DFT results

wurtzite MgSe (P63mc) by GLLB-SC -> directional harmonic mean hole mass ⟨1/mh*⟩⁻¹ 0.693 mₑ